Calculated properties

[PET-OMat-S (machine-learned potential)] In₅Al₃Pd₂Ce (Cm): polycrystalline shear wave velocity = 1.938 km s⁻¹, elastic-constant Debye temperature TD = 232.0 K
[PBEsol] SrRhO6I (P312): hole conductivity effective mass (directional harmonic mean) = 2.671 m₀, Voigt–Reuss–Hill shear modulus = 45.86 GPa, aggregate Young's modulus Y (VRH) = 119.6 GPa, elastic stiffness constant C11 = 216.4 GPa, elastic stiffness constant C12 = 111.5 GPa